Computed values

cubic ordered Mg3As1.5P0.5 [Ia-3]; r²SCAN+rVV10; volume 23 Å³ per atom
orthorhombic dipotassium triselenide [Cmce]; r²SCAN; calculated density 3.71 g/cm³; energy above the convex hull of competing phases 91 meV atom⁻¹; cohesive energy Ec 2.72 eV atom⁻¹ [lab value: K2Se3 (Cmc21): density 3.31 g/cm³ (directly measured, not X-ray density)]
rhombohedral YCu3S3(0001) slab [R-3]; r²SCAN; VBM depth below vacuum 4.4 eV
Na4Pd2O [P4/nmm]; r²SCAN; shear modulus G 25 GPa; E 66 GPa